DFT results

Crystal & Space group & Method & Remark & Energy relative to the I-4m2 structure [meV/atom] \\
\hline
TiVO$_4$ & No. 44 & CHGNet 0.3.0 (machine-learned potential) & - & -0.29 \\
SnSi2 & P6/mmm & PW91 & doubtful: it includes the strain energy of another functional's geometry & 308.4 \\
zinc-blende SiGe & F-43m & PET-OMat-S (machine-learned potential) & - & 5.81 \\
SnGe & No. 194 & GFN1-xTB (tight binding) & - & -16.80 \\